According to PET-MAD-S 1.6 (machine-learned potential), Ti3CAs in Cmcm has a Debye temperature from elastic wave velocities of 586.0 K.